monoclinic HfO₂, B interstitial, charge -1, atom: Hf with 7 O at 2.12 to 2.27 Å and 1 B at 2.31 Å, 2.3 Å from the defect by HSE06 ΔSCF on r2SCAN geometries (remark: such values missed their lab check, which had only other elements; the frozen core may make Hf's shifts 10 to 20% too large) => ΔEB(Hf 4f) relative to the perfect crystal -1.25 eV